DFT-r2SCAN run on Pd2InGa (space group P4/mmm), (110) surface, 6.5 Å film finished: mean nearest-neighbor separation = 2.650 Å, vertical distance between the film's topmost and bottommost nuclei = 4.737 Å, min. internuclear distance = 2.526 Å
DFT-r2SCAN run on Sc₂Zn₂Al (100) surface (space group P4/mbm), 10.1 Å film finished: mean nearest-neighbor separation = 2.646 Å, vertical distance between the film's topmost and bottommost nuclei = 8.737 Å, min. internuclear distance = 2.476 Å
DFT-r2SCAN run on YAuO₂ (101̄0) surface (space group P6₃/mmc), 15.3 Å film finished: mean nearest-neighbor separation = 2.072 Å, vertical distance between the film's topmost and bottommost nuclei = 14.19 Å, min. internuclear distance = 2.011 Å
r²SCAN+D3(BJ) run on WSTe (space group Imm2), atomically thin sheet, 1 layer finished: mean nearest-neighbor separation = 2.506 Å, vertical height h between the lowest and highest atoms = 3.691 Å, lattice parameter a = 3.354 Å, b lattice parameter = 5.769 Å